CsRbMg₂I₆ (P6̄m2, hexagonal) by PET-MAD-S 1.6+D3(BJ) (machine-learned potential) -> volume 39.4 Å³/atom
Ti₂CO₂ (I4̄m2, tetragonal), biaxially strained by +2.4% in the (110) plane by PBE+D3(BJ) -> volume 12.9 Å³/atom